At the r2SCAN+rVV10 level, SSeSn₄Te₂ (P2/m) shows an optical dielectric constant (real part, 633 nm) of -2.2 and an optical dielectric constant (imaginary part, 633 nm) of 58.

According to DFT (r2SCAN), SrIrInGa (R3m) has a ratio of absorption cross-section to particle volume for a small sphere suspended in water at wavelengths of 400 to 700 nm of 26 μm²/μm³ and a ratio of absorption cross-section to particle volume for a small sphere suspended in water at wavelengths of 700 to 1350 nm of 5.6 μm²/μm³.

At the r2SCAN + spin-orbit coupling level, AlMn₂Ta (Fm3̄m) shows a manganese orbital moment m_orb for S ∥ a of -0.009 Bohr magnetons and a tantalum orbital moment m_orb for S ∥ a of -0.049 Bohr magnetons.

According to DFT (r2SCAN), F₆InPd (P1̄) has a ΔE to next VB (same spin) of 0.91 eV.

According to r2SCAN+rVV10, Au₃BaBi (C2/m) has a ratio of absorption cross-section to particle volume for a small sphere suspended in water at wavelengths of 400 to 700 nm of 22 μm²/μm³ and a ratio of absorption cross-section to particle volume for a small sphere suspended in water at wavelengths of 700 to 1350 nm of 5.6 μm²/μm³.

At the r2SCAN+U level, Fe₂O₁₆P₄Pb₃ (P2₁/c) shows a ΔE to next VB (same spin) of 0.00 eV.

At the DFT (r2SCAN) level, BaPd2InGa (P4/nmm) shows an interband contribution to ε2 at 0.5 eV of 70, an interband contribution to ε2 at 0.75 eV of 46, an interband contribution to ε2 at 1 eV of 30, an interband contribution to ε2 at 1.25 eV of 23, an interband contribution to ε2 at 1.5 eV of 25 and an interband contribution to ε2 at 2 eV of 10.

According to r2SCAN+rVV10, Sb₃ScTe₆ (R3̄m) has a bulk modulus K of 30 GPa.